Simulation summary

crystal & case & functional & remark & E$_{form}$,min + E$_{mig}$ (long-range), charge +1 [eV] \\
\hline
interstitial H in amorphous InGaZnO4 of low density (4.75 g/cm³) & 168-atom sample no. 2, Fermi level at the conduction band minimum, against ½H2 & HSE06 (relaxed in HSE06) & a learned potential made the glass; the activation energy is too high, to judge by measurements & 0.68 \\